First-principles data

CCSD(T)//ωB97X-D3(BJ) predicts that electron-impact ion-pair formation from gas-phase RuBr4 giving RuBr3⁺ and Br⁻ (remark: not checked against measurements; a ground state's spin is unsure) has a thermochemical threshold energy at 0 K of 7.87 eV. CCSD(T)//ωB97X-D3(BJ) predicts that the gas-phase dissociative electron attachment e⁻ + Me2SO → CH3SO + CH3⁻ (parent molecule: dimethyl sulfoxide) (remark: not checked against measurements) has a thermochemical threshold energy at 0 K of 2.19 eV. r2SCAN-D4//ωB97X-D3(BJ) gives the gas-phase dissociative electron attachment e⁻ + GeCl2(thf) → GeCl(thf)⁻ (as loosely held pieces) + Cl (thf: tetrahydrofuran) (remark: not checked against measurements) a thermochemical threshold energy at 0 K of 3.21 eV. CCSD(T)//ωB97X-D3(BJ) gives the dissociative attachment process e + Te(SiH3)Cl → Cl + Te(SiH3)⁻ in the gas phase (remark: not checked against measurements) a thermochemical threshold energy at 0 K of 0.09 eV. r2SCAN-D4//ωB97X-D3(BJ) gives the gas-phase dissociative ionization e⁻ + AlMe(NH3) → AlMe + NH3⁺ + 2 e⁻ (remark: not checked against measurements) a thermochemical threshold energy at 0 K of 10.42 eV. B2GP-PLYP-D3(BJ)//ωB97X-D3(BJ) predicts that the EI fragmentation pathway LuCl + e⁻ → Lu⁺ + Cl + 2e⁻ (gas phase) (remark: not checked against measurements) has a thermochemical threshold energy at 0 K of 10.87 eV. PBE0-D3(BJ)//ωB97X-D3(BJ) gives the gas-phase dissociative ionization e⁻ + Cu(OH)(Me-amd) → Cu(OH) + Me-amd⁺ (rearranged) + 2 e⁻ (Me-amd: N,N'-dimethylacetamidinato) (remark: not checked against measurements) a thermochemical threshold energy at 0 K of 10.97 eV. B2GP-PLYP-D3(BJ)//ωB97X-D3(BJ) gives the gas-phase dissociative electron attachment e⁻ + ZnMe(CH2tBu) → Zn(CH2tBu)⁻ + CH3 (remark: not checked against measurements) a thermochemical threshold energy at 0 K of 2.24 eV. B2GP-PLYP-D3(BJ)//ωB97X-D3(BJ) predicts that the gas-phase dissociative electron attachment e⁻ + Si(CH2SiMe3)F3 → SiF3 + CH2SiMe3⁻ (remark: not checked against measurements) has a thermochemical threshold energy at 0 K of 3.57 eV. B2GP-PLYP-D3(BJ)//ωB97X-D3(BJ) gives the gas-phase dissociative electron attachment e⁻ + PhPO3H2 → Ph⁻ + PO(OH)2 (parent molecule: phenylphosphonic acid) (remark: not checked against measurements) a thermochemical threshold energy at 0 K of 3.31 eV. r2SCAN-D4//ωB97X-D3(BJ) gives the gas-phase dissociative electron attachment e⁻ + NHiPr → NiPr⁻ + H (parent molecule: isopropylaminyl radical) (remark: not checked against measurements) a thermochemical threshold energy at 0 K of 3.23 eV. B2GP-PLYP-D3(BJ)//ωB97X-D3(BJ) gives the dissociative attachment process e + PbI3 → I + PbI2⁻ in the gas phase (remark: not checked against measurements) a thermochemical threshold energy at 0 K of -1.26 eV.